Task: estimate the PET-OMat-S (machine-learned potential) result for Ni₆PtCoSi₈ (Pm) ((001) in-plane biaxial strain of -1%).
Answer: volume 12.4 A^3/atom